Simulation summary

Crystal	Symmetry	Functional	Highest polar longitudinal frequency [cm-1]
Ba2Li3N4Nb	C2/c	DFT-r2SCAN	816
Ba3BiLaS6	R-3c	r2SCAN and r2SCAN+rVV10	292
BaUO4	Pbcm	DFT-r2SCAN	812
F6MgPd	P-31c	DFT-r2SCAN	676
BaPdV2O8	P-3	DFT-r2SCAN	954
BiF7Si	P21	DFT-r2SCAN	834
CaFeLaO6Sn	Pc	r2SCAN+U and HSE06	693
Li2PdP2O7	Imma	DFT-r2SCAN	1236
Fe2O9Se3	P63/m	r2SCAN+U and HSE06	921
alpha-AgCuO4P	-	r2SCAN and HSE06	1122
BCu2GaSe4	I-4	DFT-r2SCAN	543
B4BaO7	Pmn21	DFT-r2SCAN	1346
CdBeTe2	P-4m2	r2SCAN and r2SCAN+rVV10	459
BiCuF6	R-3	r2SCAN and HSE06	565
Sr3CoRhO6	C2/c	r2SCAN+U and HSE06	657
HKO7S2	P21/c	DFT-r2SCAN	2822
CuGaI4	I-4	r2SCAN and r2SCAN+rVV10	226
Cl6MoNa3	P-31c	r2SCAN+U+rVV10 and HSE06	325
BaCa2S3	P-3m1	r2SCAN and r2SCAN+rVV10	325
AgCuIn2Sn2S8	Imm2	DFT-r2SCAN	372
KNaNbO5Pr	P4/nmm	DFT-r2SCAN	853
SbScSe3	R3m	r2SCAN and r2SCAN+rVV10	286
CoMg14MnO16	P4/mmm	r2SCAN+U and HSE06	705
BaSr2Si3O9	P-1	DFT-r2SCAN	1093